Computed values

compound, functional, B-C distance (reacting bond in the first reactant) [Å], B-C Mayer bond order (reacting bond in the first reactant), Hirshfeld charge on the B in the first reactant [e], H-I distance (reacting bond in the second reactant) [Å], H-I Mayer bond order (reacting bond in the second reactant)
B(CH3)3 + HI → BI(CH3)2 + CH4 (gas-phase protonolysis), ωB97X-D3(BJ), 1.58, 1.19, 0.20, 1.61, 0.99